Simulation summary

Formula & Space group & Case & Functional & Result \\
\hline
VMnFeCo & F-43m & neutral vacant Fe site, cell size N$_{atoms}$ = 32 & PBEsol+DMFT & largest persistent d-electron local moment in the paramagnet 2.067 μB; largest instantaneous d-shell magnetic moment 2.763 μB \\
CoTeBr & Cm & - & PBEsol+DMFT & largest persistent d-electron local moment in the paramagnet 0.033 μB; largest instantaneous d-shell magnetic moment 1.359 μB \\
gadolinium cuprate (Gd$_2$CuO$_4$) & I4/mmm & (100)-oriented surface, d$_{slab}$ = 3.9 Å & PBEsol+DMFT & largest persistent d-electron local moment in the paramagnet 0.079 μB; largest instantaneous d-shell magnetic moment 0.626 μB; quasiparticle mass enhancement 1/Z 1.146 \\
ordered Sc$_{0.25}$Ga$_{0.5}$Al$_{0.25}$N & Cmmm & Ga-site Ti, site fraction 1/8 & PBEsol+DMFT & largest persistent d-electron local moment in the paramagnet 0.772 μB; largest instantaneous d-shell magnetic moment 1.418 μB \\
NaTl2MnCl6 & I4/m & - & PBEsol+DMFT & largest persistent d-electron local moment in the paramagnet 4.039 μB; largest instantaneous d-shell magnetic moment 4.125 μB \\
MnCoB2 & Pmc21 & neutral Mn vacancy, 32-atom cell & PBEsol+DMFT & largest persistent d-electron local moment in the paramagnet 1.147 μB; largest instantaneous d-shell magnetic moment 2.207 μB \\
Co$_3$Pt$_5$ & P4/mmm & Pt-site Pd (site 3 of 3), 10% Pd doping & PBEsol+DMFT & largest persistent d-electron local moment in the paramagnet 1.575 μB; largest instantaneous d-shell magnetic moment 1.916 μB \\
IrCo$_2$ & C2/m & - & PBEsol+DMFT & largest persistent d-electron local moment in the paramagnet 0.759 μB; largest instantaneous d-shell magnetic moment 1.640 μB; quasiparticle mass enhancement 1/Z 2.063 \\
Mn$_{23}$C$_6$ & Fm-3m & C-site B, site fraction 1/6 & PBEsol+DMFT & largest persistent d-electron local moment in the paramagnet 1.681 μB; largest instantaneous d-shell magnetic moment 2.528 μB \\
Y$_2$MnSe$_4$ & I4$_1$/amd & Se-site I, site fraction 1/16 & PBEsol+DMFT & largest persistent d-electron local moment in the paramagnet 4.835 μB; largest instantaneous d-shell magnetic moment 4.852 μB \\
Hf$_2$VS$_3$Se$_3$ & P1 & neutral vacant Se site (site 2 of 3), cell size N$_{atoms}$ = 36 & PBEsol+DMFT & largest persistent d-electron local moment in the paramagnet 1.878 μB; largest instantaneous d-shell magnetic moment 2.387 μB \\
Mg$_2$CoIrSn$_2$ & P-4m2 & - & PBEsol+DMFT & largest persistent d-electron local moment in the paramagnet 0.220 μB; largest instantaneous d-shell magnetic moment 1.378 μB; quasiparticle mass enhancement 1/Z 1.193 \\
IrNi$_7$ & Fm-3m & - & PBEsol+DMFT & largest persistent d-electron local moment in the paramagnet 0.456 μB; largest instantaneous d-shell magnetic moment 1.051 μB \\
Rh$_2$Co$_3$ & P-6m2 & Rh-site Ru (next to 6 Co and 6 Rh), 25% Ru doping & PBEsol+DMFT & largest persistent d-electron local moment in the paramagnet 0.871 μB; largest instantaneous d-shell magnetic moment 1.675 μB \\
MnCoPt$_2$Pd$_2$Ni$_{10}$ & I4/mmm & - & PBEsol+DMFT & largest persistent d-electron local moment in the paramagnet 3.758 μB; largest instantaneous d-shell magnetic moment 3.882 μB \\
Ga$_2$V$_2$O$_7$ & C2/m & (010)-oriented surface, d$_{slab}$ = 4.3 Å & PBEsol+DMFT & largest persistent d-electron local moment in the paramagnet 0.806 μB; largest instantaneous d-shell magnetic moment 1.603 μB; quasiparticle mass enhancement 1/Z 2.532 \\
CoTeI & Pmmn & neutral I-on-Te antisite, 24-atom cell & PBEsol+DMFT & largest persistent d-electron local moment in the paramagnet 0.326 μB; largest instantaneous d-shell magnetic moment 1.386 μB \\
HfMoFe$_4$ & F-43m & Hf-site Sc, site fraction 1/4 & PBEsol+DMFT & largest persistent d-electron local moment in the paramagnet 0.995 μB; largest instantaneous d-shell magnetic moment 2.066 μB \\
vanadium monoxide (VO) & P4/nmm & (100)-oriented surface, d$_{slab}$ = 7.0 Å & PBEsol+DMFT & largest persistent d-electron local moment in the paramagnet 0.999 μB; largest instantaneous d-shell magnetic moment 1.913 μB; quasiparticle mass enhancement 1/Z 1.744 \\
FeGaGe & Fddd & Ge-site Si, site fraction 1/12 & PBEsol+DMFT & largest persistent d-electron local moment in the paramagnet 0.841 μB; largest instantaneous d-shell magnetic moment 1.843 μB \\
Fe$_4$Co$_3$ & R-3m & (0001)-oriented surface, d$_{slab}$ = 5.7 Å & PBEsol+DMFT & largest persistent d-electron local moment in the paramagnet 2.801 μB; largest instantaneous d-shell magnetic moment 2.926 μB \\
Ta3Mo2Cr3N4 & P4mm & - & PBEsol+DMFT & largest persistent d-electron local moment in the paramagnet 2.104 μB; largest instantaneous d-shell magnetic moment 2.673 μB \\
Mn$_3$SnC & Pm-3m & - & PBEsol+DMFT & largest persistent d-electron local moment in the paramagnet 1.239 μB; largest instantaneous d-shell magnetic moment 2.255 μB \\
LiNbO3-type magnesium titanate & - & Mg-site Te, site fraction 1/8 & PBEsol+DMFT & largest persistent d-electron local moment in the paramagnet 0.597 μB; largest instantaneous d-shell magnetic moment 1.291 μB \\
CoNiAuCuN & Pmmm & - & PBEsol+DMFT & largest persistent d-electron local moment in the paramagnet 1.199 μB; largest instantaneous d-shell magnetic moment 1.658 μB; quasiparticle mass enhancement 1/Z 4.038 \\
ScNi$_2$Cu$_4$ & I4/mmm & - & PBEsol+DMFT & largest persistent d-electron local moment in the paramagnet 0.096 μB; largest instantaneous d-shell magnetic moment 0.991 μB; quasiparticle mass enhancement 1/Z 1.272 \\
MgCo$_3$Al$_2$ & P4/mmm & (110)-oriented surface, d$_{slab}$ = 8.1 Å & PBEsol+DMFT & largest persistent d-electron local moment in the paramagnet 0.678 μB; largest instantaneous d-shell magnetic moment 1.415 μB; quasiparticle mass enhancement 1/Z 1.957 \\
MoO2 & Fm-3m & (110) surface, 8.7 Å film & PBEsol+DMFT & largest persistent d-electron local moment in the paramagnet 1.855 μB; largest instantaneous d-shell magnetic moment 2.182 μB \\
CoPtCu & P4mm & (110)-oriented surface, d$_{slab}$ = 5.7 Å & PBEsol+DMFT & largest persistent d-electron local moment in the paramagnet 1.721 μB; largest instantaneous d-shell magnetic moment 1.947 μB; quasiparticle mass enhancement 1/Z 4.364 \\
cubic TiS2 & Fd-3m & - & PBEsol+DMFT & largest persistent d-electron local moment in the paramagnet 0.000 μB; largest instantaneous d-shell magnetic moment 1.435 μB \\
cubic BaMoO$_3$ & - & - & PBEsol+DMFT & largest persistent d-electron local moment in the paramagnet 0.491 μB; largest instantaneous d-shell magnetic moment 1.790 μB \\
HfTaV & P3m1 & - & PBEsol+DMFT & largest persistent d-electron local moment in the paramagnet 0.691 μB; largest instantaneous d-shell magnetic moment 2.001 μB; quasiparticle mass enhancement 1/Z 1.415 \\